optB88-vdW//rev-vdW-DF2 run on AlBr3* dissociation to AlBr2* + Br* at the (321) surface of molybdenum (remark: the same calculation in rev-vdW-DF2 missed its lab check; no saddle, as the path falls straight to the products; a reactant or product has no intact minimum; further bonds break past the saddle) finished: apparent barrier along the proposed path, referenced to the gas-phase reactant = -3.34 eV